Compound  Case  Theory  Remark  d_min(Co–Co) [Å]  max. Co-Co bond distance [Å]  Bond length between surface Co and adsorbate C [Å]  Bond length between surface Co and adsorbate O [Å]
adsorbate-free Co (0001) facet  surface Co atom (bonded to 9 Co, and to C and O of the adsorbate; 0.1 Å above the adsorbate-free surface's top heavy atom) beside the adsorbed product of the step OMe* → H2C=O* + H* (earlier: OMe is adsorbed alone), adsorption density 1.19 nm⁻²  r2SCAN+rVV10  the product may have lower forms  2.40  2.57  1.98  2.08